Calculations on interstitial P in IrAl in Pm-3m (under 1 bar each of PH3 and H2, if no compound forms) with RPBE on rescaled r²SCAN geometries (remark: not checked against measurements; the real crystal is probably full of vacancies, unlike this ideal one; the small cell strains the interstitial, raising its energy) yield a log10 of the phosphorus solubility (atoms per host atom) at 100 °C of -81.3, a log10 of the phosphorus solubility (atoms per host atom) at 400 °C of -44.5 and a log10 of the phosphorus solubility (atoms per host atom) at 800 °C of -27.4. With PBEsol on rescaled r²SCAN geometries, we obtain for a phosphorus interstitial in cubic iridium in Fm3̄m, cubic (under 1 bar of P2, if no compound forms) (remark: not checked against measurements; the small cell strains the interstitial, raising its energy) a log10 of the phosphorus solubility (atoms per host atom) at 100 °C of -37.7, a log10 of the phosphorus solubility (atoms per host atom) at 400 °C of -23.2 and a log10 of the phosphorus solubility (atoms per host atom) at 800 °C of -16.5. With RPBE on rescaled r²SCAN geometries, we obtain for a phosphorus interstitial in tetragonal copper dialuminide in I4/mcm, tetragonal (under 1 bar each of PH3 and H2, if no compound forms) (remark: not checked against measurements) a log10 of the phosphorus solubility (atoms per host atom) at 100 °C of -11.8, a log10 of the phosphorus solubility (atoms per host atom) at 400 °C of -6.1 and a log10 of the phosphorus solubility (atoms per host atom) at 800 °C of -3.3. Calculations on a phosphorus interstitial in orthorhombic nickel monosilicide in Pnma, orthorhombic (P takes a site of Ni and pushes that atom out, under 1 bar each of PH3 and H2, if no compound forms) with PBEsol on rescaled r²SCAN geometries (remark: not checked against measurements) yield a log10 of the phosphorus solubility (atoms per host atom) at 100 °C of -32.9, a log10 of the phosphorus solubility (atoms per host atom) at 400 °C of -18.1 and a log10 of the phosphorus solubility (atoms per host atom) at 800 °C of -11.0. With r2SCAN meta-GGA, we obtain for a phosphorus interstitial in tetragonal titanium aluminide in P4/mmm, tetragonal (under 1 bar of P2, if no compound forms) (remark: not checked against measurements; run without spin, though r2SCAN would give the crystal moments) a log10 of the phosphorus solubility (atoms per host atom) at 100 °C of -5.5, a log10 of the phosphorus solubility (atoms per host atom) at 400 °C of -5.5 and a log10 of the phosphorus solubility (atoms per host atom) at 800 °C of -5.4.